interstitial O in loosely packed, low-density amorphous InGaZnO4 (5.24 g/cm³), at a site where it rests at charge 0 as a peroxide ion, with O bonded to Ga at 1.99 Å, In at 2.21 Å, and O bonded to Zn at 2.07 Å, In at 2.25 Å, Zn at 2.29 Å, Fermi level at the conduction band minimum, against ½O2 by DD-PBE0 (remark: a learned potential made the glass; not checked against measurements, and a related check on crystals missed; one site in one model; includes a lasting rearrangement of the glass) => defect formation energy E^f[X^q] for q = -2 -2.50 eV
Zn(acac) adsorbed on Ru(0001), acac: acetylacetonate by RPBE//rev-vdW-DF2 (remark: the same calculation in rev-vdW-DF2 missed its lab check) => formation energy relative to Zn(s), CH4(g), H2O(g) and H2(g) 6.28 eV
atomic P adsorbed on Mo(110) by RPBE//rev-vdW-DF2 (remark: the same calculation in rev-vdW-DF2 missed its lab check) => E_f (vs. PH3(g), H2(g)) -2.07 eV
CF3CO on N-precovered Rh(111) (4.0 N/nm²), in-plane cell area 1.01 nm² by optB88-vdW//rev-vdW-DF2 (remark: the same calculation in rev-vdW-DF2 missed its lab check on clean surfaces) => energy of formation from H2O(g), CH4(g), HF(g) and H2(g) 3.71 eV, ΔE_ads relative to the clean surface (positive = weaker adsorption) 0.22 eV